{"formula": "cubic Cu", "sg": "No. 225", "case": "atomic Si adsorbate on the (100)-oriented surface, bulk-terminated stepped (9 -1 1) surface, step edge along [011], terrace width 11.4 Å, one Si per 7.6 Å of step length, step site coordinated to 2 Cu at the foot of the step, 2 Cu on the terrace and 1 Cu at the step edge", "xc": "GGA-PBEsol", "remark": "not checked against measurements", "relative energy ΔE with respect to the most favorable terrace site [eV]": -0.38}
{"formula": "Co", "sg": "Fm-3m", "case": "adsorbed atomic H on the (111) surface, unreconstructed, with the B step (close-packed, with a triangular microfacet), on the vicinal (332) surface with terraces 11.3 Å wide, one H per 7.3 Å of step, with H in the terrace's middle, in an hcp hollow, bonded to 3 Co of the terrace", "xc": "r2SCAN+rVV10 on rescaled PBEsol geometries", "remark": "not checked against measurements", "relative energy ΔE with respect to the most favorable terrace site [eV]": 0.00}